Simulation summary

r2SCAN+D4 run on Li4AgCuSb2 (space group R3m), (11-20)-oriented surface, 11.5 Å thick finished: E_vac − E_CBM = 3.1 eV
r2SCAN+D3(BJ) run on InGaAlAs3, slab cut parallel to the (100) plane, t_film ≈ 8 Å, surface ∥ parent {100}_tet, Sb replacing the outermost As finished: E_vac − E_CBM = 4.0 eV
r2SCAN run on AlB3P4 (space group C2/m), 2D slab, 2L finished: E_vac − E_CBM = 4.9 eV
HSE06@PBE run on Ga4TeSeS2, sheet (remark: doubtful) finished: E_vac − E_CBM = 3.9 eV
LDA run on Na2PdC2 (space group P-3m1), (11-20)-oriented surface, 8.9 Å thick finished: E_vac − E_CBM = 3.4 eV
PBE run on MgZn4S4Se (space group R3m), (11-20) surface, 3.9 Å film finished: E_vac − E_CBM = 3.3 eV
PBE+D3(BJ) run on Sn3GeS8 (space group P2/m), 2D slab, 2L finished: E_vac − E_CBM = 5.4 eV
HSE06 run on PtS2 (space group P-3m1), 2D slab, 4L finished: E_vac − E_CBM = 4.8 eV
revTPSS run on AsP (space group R3m), (11-20) surface, 9.1 Å film finished: E_vac − E_CBM = 4.8 eV
PBEsol run on Si2CGe (space group Cm), (010) surface, 8.5 Å film finished: E_vac − E_CBM = 4.9 eV
HSE06@PBE run on NaC (space group I4_1/acd), (110)-oriented surface, 11.9 Å thick finished: E_vac − E_CBM = 1.5 eV
PBEsol run on InGaAl2P4 (space group R3m), (11-20)-oriented surface, 7.9 Å thick finished: E_vac − E_CBM = 4.3 eV